Simulation summary

At the rev-vdW-DF2 level, Cl atom transfer from adsorbed Ta(CH$_{3}$)$_{3}$Cl to the Si-terminated TaSi$_{2}$(10-12) surface, leaving Ta(CH$_{3}$)$_{3}$* shows a Ta-Cl distance in the transition state (breaking bond) of 3.11 Å, a magnitude of the transition state's imaginary frequency (rigid slab) of 124 cm-1, a net Bader charge on the adsorbate in the transition state of -0.50 e and a zero-point correction to the forward barrier of -0.02 eV. According to rev-vdW-DF2, bond scission in Ta(HCl)(NH$_{2}$)* to give Ta(NH$_{2}$)* and HCl* on the N-terminated ε-TaN(10-11) slab (remark: freeing the products takes more than this barrier; the barrier may be far too high, as the path may not begin at the reactant's lowest pose; a reactant or product has no intact minimum; further bonds break past the saddle) has a Ta-Cl distance in the transition state (breaking bond) of 2.81 Å, a magnitude of the transition state's imaginary frequency (rigid slab) of 23 cm-1, a net Bader charge on the adsorbate in the transition state of -0.07 e and a zero-point correction to the forward barrier of -0.03 eV.